Calculated properties

As5Nb8P2Se in P1, long dopant–dopant distance by DFT-PBE -> pair binding energy (negative = bound) 0.043 eV
W9Ga2Si16 in P1, close pair by DFT (LDA) (remark: doubtful: it includes the strain energy of another functional's geometry) -> pair binding energy (negative = bound) 0.130 eV
Ge15P in C2/m, long dopant–dopant distance by DFT-PBEsol (remark: doubtful) -> pair binding energy (negative = bound) -0.010 eV
N7OSi6 in Pm, middle one of the dopant pairs by DFT-PBEsol -> pair binding energy (negative = bound) -1.504 eV
Pd2Pt2STe7 in Pm, middle one of the dopant pairs by PET-MAD-S 1.6 (machine-learned potential) -> pair binding energy (negative = bound) 0.023 eV
Mg9STe8 in Cm, middle one of the dopant pairs by PBEsol+D3 (remark: doubtful: it includes the strain energy of another functional's geometry) -> pair binding energy (negative = bound) -0.097 eV
bismuth silicide (BiSi15) in P1, long dopant–dopant distance by DFT (LDA) -> pair binding energy (negative = bound) 0.134 eV
ClMg4O5Zn2 in P3m1, long dopant–dopant distance by optB88-vdW (remark: doubtful: it includes the strain energy of another functional's geometry) -> pair binding energy (negative = bound) 0.648 eV
MnFe3Co2Ni10 in P4mm, middle pair by DFT (LDA) (remark: doubtful: it includes the strain energy of another functional's geometry) -> pair binding energy (negative = bound) -0.076 eV